Simulation summary

formula  space group  case  theory  remark  result
tungsten cobalt germanide (WCoGe)  No. 189  (10-10) facet, 15.6 Å slab  r2SCAN  -  electronic density of states near the Fermi level (within about 0.2 eV) 0.433 states/eV per atom; near-E_F spin polarization 10.16 %; largest atomic spin magnetic moment 1.716 μB
titanium (Ti)  No. 166  (11-20) facet, 4.3 Å slab  r2SCAN  -  electronic density of states near the Fermi level (within about 0.2 eV) 1.304 states/eV per atom
CrMnIrSi  -  (110) film, about 8 Å thick  PBEsol  doubtful  electronic density of states near the Fermi level (within about 0.2 eV) 0.617 states/eV per atom; near-E_F spin polarization 38.94 %; largest atomic spin magnetic moment 3.312 μB
V5Al3  I-4m2  -  WC  -  electronic density of states near the Fermi level (within about 0.2 eV) 0.723 states/eV per atom
C1 Hf1 N1 Zr1  No. 119  (100) facet, 6.9 Å slab  LDA  doubtful  electronic density of states near the Fermi level (within about 0.2 eV) 0.275 states/eV per atom
Ta2CSb2  R-3m  sheet, 2 layers  r2SCAN+rVV10  -  electronic density of states near the Fermi level (within about 0.2 eV) 0.405 states/eV per atom
La-Au-Zn-Al compound LaAu2ZnAl  No. 119  (100) facet, 8.4 Å slab  r2SCAN+SOC  -  electronic density of states near the Fermi level (within about 0.2 eV) 0.635 states/eV per atom
Mn2FeB2  P4/mbm  (101) surface, 5.1 Å film  HISS  -  electronic density of states near the Fermi level (within about 0.2 eV) 0.180 states/eV per atom; near-E_F spin polarization 67.67 %; largest atomic spin magnetic moment 3.810 μB